r²SCAN+rVV10 predicts that a surface Ge atom (bonded to 3 Ge, and to C of the adsorbate; 0.4 Å below the adsorbate-free surface's top heavy atom) beside reacted ZnEt2 (split into C2H5Zn (on Ge) and C2H5 (on Ge)) on bare Ge(100), with buckled dimers (p(2×2)) (coverage 0.78 per nm²) (remark: other products may be lower) has a shortest Ge–Ge bond length of 2.47 Å, a largest bonded Ge–Ge distance of 2.50 Å and a Ge–C(ads) bond length of 1.98 Å.